DFT (PBEsol) run on In₂Al₃P₂As₃ (Imm2) finished: calculated VBM–CBM gap = 0.98 eV
HSE06 hybrid DFT run on Pd₆CuZn₂ intermetallic (Fmmm), (100) face, 6.0 Å film finished: density of states within about 0.2 eV of the Fermi energy = 0.235 states/eV per atom